First-principles data

At the PBE+D3(BJ) level, WVS2Se2 (space group P-6m2) (-1% uniaxial strain along [1-100]) shows a mean transverse strain ε_trans of 0.194 %. At the DFT (PBEsol) level, MnFePtNi9 (space group Amm2, #38) (under uniaxial strain of +4.5% in the [100] direction) (remark: doubtful) shows a mean transverse strain ε_trans of -1.517 %. At the DFT (PBE) level, wurtzite zinc selenide (under uniaxial strain of +0.8% in the [0001] direction) shows a mean transverse strain ε_trans of -0.177 %. At the DFT (PBE) level, LuLaIr6B4 (space group P6/mmm, #191) (under uniaxial strain of -3% in the [0001] direction) shows a mean transverse strain ε_trans of 1.127 %. According to DFT (PBEsol), Cr2Tl (space group I4/mmm, #139) (under uniaxial strain of +1.5% in the [001] direction) has a mean transverse strain ε_trans of -0.550 %. According to DFT (PBEsol), YScIn2Al2N6 (space group P3m1, #156) (under uniaxial strain of +0.5% in the [0001] direction) has a mean transverse strain ε_trans of -0.098 %. At the DFT (PBEsol) level, HfTiO4 (space group I-4m2) (-1% uniaxial strain along [001]) shows a mean transverse strain ε_trans of 0.302 %. At the DFT (PBE) level, rutile tin dioxide (under uniaxial strain of +0.75% in the [001] direction) shows a mean transverse strain ε_trans of -0.272 %. At the DFT (PBEsol) level, PdNi2 (space group P-3m1, #164) (under uniaxial strain of +1% in the [0001] direction) shows a mean transverse strain ε_trans of -0.250 %. According to r²SCAN+D3(BJ), SnPt2S3Se3 (space group P3m1) (+1.5% uniaxial strain along [11-20]) has a mean transverse strain ε_trans of -0.651 %. At the rVV10 level, Mo2SeTe3 (space group P3m1, #156) (under uniaxial strain of +2% in the [0001] direction) shows a mean transverse strain ε_trans of -0.159 %. At the DFT (PBEsol) level, In6P3As2Sb (space group P-4m2, #115) (under uniaxial strain of -1.2% in the [110] direction) shows a mean transverse strain ε_trans of 0.443 %.